DFT results

RuFeLaGe2 (I-4m2), neutral Ge vacancy, 25-atom cell / DFT-HSE06 / electronic DOS in a window of about ±0.4 eV centered on the Fermi energy: 0.410 states/eV per atom / spin polarization near the Fermi level: 12.31 % / total spin moment per cell: 12.34 μB / largest atomic spin magnetic moment: 3.124 μB
Zn3CdS2Te2 (P3m1), Se at the Te position (site 1 of 2), 1 in 8 / DFT-PBEsol / calculated largest energy gap near the Fermi level: 0.380 eV / calculated energy gap between occupied and unoccupied states: 0.380 eV
Ag7Pt3 (Pmm2), (110) surface plane, 9.2 Å film / vdW-DF-cx / calculated bandgap energy: 0.00 eV
Sr3HfAl2O9 (P-3m1), Ga substituting for Al, 16.7% Ga / DFT-r2SCAN / unit-cell edge length a: 5.529 angstrom / lattice parameter c: 6.804 angstrom / average distance from the impurity site to the 6 nearest atoms: 1.961 angstrom / change in average atomic volume: 0.946 %
BaCaMo2O8 (I-4) / DFT-PBEsol (remark: doubtful) / harmonic average of the effective mass of holes over crystal directions: 2.458 m_0
InYSe2 (R3m) / HISS / calculated E_g^dir: 2.614 eV / harmonic average of the effective mass of holes over crystal directions: 0.239 m_0
Ca3PdAg2 (P4/mmm), Pt substituting for Pd, 1 in 4 / DFT-r2SCAN / unit-cell edge length a: 3.622 angstrom / lattice parameter c: 10.84 angstrom / average distance from the impurity site to the 8 nearest atoms: 3.039 angstrom / change in average atomic volume: -0.363 %
CdSiAsP (I2_12_12_1), neutral P vacancy, 32-atom cell, from the pure elements / AM05 (remark: doubtful: it includes the strain energy of another functional's geometry) / formation energy: 2.65 eV
BiSrNa (P-62m), (10-10) surface plane, 14.4 Å film / GW (G0W0 from PBE) / calculated bandgap energy: 0.73 eV
PbBa3O4 (P4mm) / HSE06+D3 / theoretical density: 7.111 g/cm^3 / mean distance to the closest neighbouring atom: 2.445 angstrom / Pb–neighbour distance averaged over the 4 closest atoms: 2.379 angstrom / Ba–neighbour distance averaged over the 4 closest atoms: 2.555 angstrom
MgRbSbBr6 (P312) / SOGGA / calculated bandgap energy: 2.97 eV
MnCrSc2CSi2 (Cm) / DFT-r2SCAN (remark: doubtful) / electronic DOS in a window of about ±0.4 eV centered on the Fermi energy: 0.408 states/eV per atom / spin polarization near the Fermi level: -6.66 % / largest atomic spin magnetic moment: 2.193 μB
Ga3InP3Sb (Pm), Cd at the In position, 1 in 4 / DFT-PBEsol (remark: doubtful) / substitution energy: 0.51 eV
WNb3Se8 (Cm) / HSE06+D3(BJ) (remark: doubtful: it includes the strain energy of another functional's geometry) / ΔE_f: -0.86 eV/atom
TaMnBa4O8 (Cmmm), neutral Ba vacancy (site 1 of 2), 28-atom cell, from the pure elements / mBEEF (remark: doubtful: it includes the strain energy of another functional's geometry) / formation energy: 5.54 eV
Al4NiPtIr2 (P4mm), (110) surface plane, 10.4 Å film / DFT-HSE06 (remark: doubtful: it includes the strain energy of another functional's geometry) / surface energy: 1.88 J/m^2